compound	system	functional	remark	r(O-S) [Å]	O(adsorbate)-Ru(surface) bond distance [Å]	Δz above the uppermost heavy atom of the adsorbate-free surface [Å]
(2×2)-O/Ru(0001) (0.25 ML, hcp hollow)	O atom (in OS; bonded to S, and to Ru of the surface) of reacted SOCl2 (split into OS (on Ru) and 2 × Cl (on Ru)), adsorbate coverage of 0.99 per nm²	r2SCAN+rVV10	other products may be lower	1.59	2.08	0.8